Crystal	Symmetry	System	Functional	Remark	Highest phonon wavenumber at q = 0 (without LO–TO splitting) [cm-1]
NbMo6Cr	Cmmm	-	PBEsol	without LO-TO splitting	282
Pb3Nb2HfO9	P-3m1	-	PBEsol	without LO-TO splitting	740
CrInF₆	No. 148	-	WC	without LO-TO splitting	605
PuCoC₂	No. 38	-	PBEsol	without LO-TO splitting	1225
La₅As₄Sb	No. 71	-	PET-OMat-S (machine-learned potential)	without LO-TO splitting	168
PtNi₃Ge₂Si₂	No. 6	-	MACE-MPA-0 (machine-learned potential)	without LO-TO splitting	365
Ta₃W₂Mo₃	No. 47	-	EAM (force field)	without LO-TO splitting	239
Fe₂CoAlC	No. 123	-	r²SCAN	doubtful; without LO-TO splitting	675
Ta₄CdC₂As	No. 187	-	SevenNet-0 (machine-learned potential)	without LO-TO splitting	498
Fe₃GaIn₂	No. 123	-	MACE-MPA-0 (machine-learned potential)	without LO-TO splitting	208
PbNiPt₂O₆	No. 65	-	MACE-MPA-0 (machine-learned potential)	without LO-TO splitting	632
Mg₃HgS₄	No. 215	-	PET-OMAD-S (machine-learned potential)	without LO-TO splitting	342
C₆H₁₀N₂O₄	No. 72	-	HSE06+D3(BJ)	without LO-TO splitting	3279
AuHg₂AlSe₄	No. 121	-	PET-OMat-S (machine-learned potential)	without LO-TO splitting	318
Cu₂ZnTiS₂Se₂	No. 42	-	BEEF-vdW	without LO-TO splitting	376
CdSnSeTe	-	two-dimensional structure, ε_biax = +2% in plane	r²SCAN	without LO-TO splitting	173
Ga₂Al₄Sb₃As₃	No. 156	-	MACE-MPA-0 (machine-learned potential)	without LO-TO splitting	316
Nb2Co4Al3	P-3m1	-	PBEsol	without LO-TO splitting	344
SrNiAgSi	No. 160	-	SevenNet-l3i5 (machine-learned potential)	without LO-TO splitting	303
NaCu₂LaP₂	No. 164	-	PET-OMAD-S (machine-learned potential)	without LO-TO splitting	282
HgTl₂PbBr₄	No. 12	-	SevenNet-l3i5 (machine-learned potential)	doubtful: it relaxed to a cell whose proportions differ from the given one's by over 8%; without LO-TO splitting	109
NiAg₆	No. 139	-	PBEsol	without LO-TO splitting	220
VIrCoNi	Pmmm	-	MACE-MPA-0 (machine-learned potential)	without LO-TO splitting	251
In₂BiS	No. 166	-	PBEsol	without LO-TO splitting	128
Ni12In3Sn	P4/mmm	-	PBEsol	without LO-TO splitting	258
HfPd9Ga2	P4/mmm	-	PBEsol	without LO-TO splitting	223
Ag₂BiSbO₄	No. 5	-	MACE-MPA-0+D3(BJ) (machine-learned potential)	doubtful: it relaxed to a cell whose proportions differ from the given one's by over 8%; without LO-TO splitting	559
Sc₄SnSbTe₂	No. 10	-	MACE-MPA-0 (machine-learned potential)	without LO-TO splitting	202
C₄H₁₀O	No. 1	under 6 GPa pressure	HSE06+D3(BJ)	without LO-TO splitting	3355
HfV₂Te₄	No. 8	-	MACE-MPA-0 (machine-learned potential)	without LO-TO splitting	195
K₂AcBiS₄	No. 10	-	PET-MAD-S 1.6 (machine-learned potential)	without LO-TO splitting	235
La₂Ir₃CuGa₄	No. 115	-	PBEsol	without LO-TO splitting	231